Computed values

diamond cubic silicon, indium–gold defect pair (In$_{\mathrm{Si}}$–Au$_{\mathrm{Si}}$), total spin moment of 1 μB in the -1 charge state and 0 μB in the -2 charge state; HSE06 + one-dimensional multiphonon theory (remark: such values missed their lab check badly, and real capture can be far faster); electron capture cross section by direct multiphonon emission at 300 K for the defect in charge state -1 1.7e-17 cm²; electron capture cross section by direct multiphonon emission at 150 K for the defect in charge state -1 6.4e-18 cm²; electron capture cross section by direct multiphonon emission at 450 K for the defect in charge state -1 2.4e-17 cm²; direct multiphonon electron capture coefficient at 300 K for the defect in charge state -1 3.6e-10 cm³/s; local Arrhenius activation energy of the electron-capture cross-section σ$_{n}$ at about 300 K, trap charge -1 before capture 0.03 eV
monoclinic HfO2 in P21/c, P on O's site, on the O site with 3 Hf neighbours at a mean 2.08 Å, net spin 0 μB at charge +5 and 1 μB at charge +4, in a metastable form at charge +4; HISS + one-dimensional multiphonon theory with HSE06 coupling (remark: it has rearranged away from the named sites; one charge is never the lowest (negative U); an unsure charge correction; other routes probably dominate; such values missed their lab check badly, and real capture can be far faster); electron capture cross section by direct multiphonon emission at 300 K for the defect in charge state +5 2.4e-18 cm²
beta-Si3N4 in P63/m, vacancy of N next to a vacancy of Si, on the N site with 3 Si neighbours at a mean 1.73 Å, net spin 1 μB at charge -2 and 0 μB at charge -3; DD-r2SCAN + one-dimensional multiphonon theory with HSE06 coupling (remark: one charge is never the lowest (negative U); from an extrapolated curve; other routes probably dominate; such values missed their lab check badly, and real capture can be far faster); direct NMP hole capture cross section, 300 K, charge state -3 5.6e-23 cm²
wurtzite GaN in P63mc, vacancy of N, net spin 1 μB at charge +2 and 0 μB at charge +1; DD-r2SCAN + one-dimensional multiphonon theory with HSE06 coupling (remark: one charge is never the lowest (negative U); depends on where the coupling is taken; such values missed their lab check badly, and real capture can be far faster); direct NMP hole capture cross section, 300 K, charge state +1 4e-19 cm²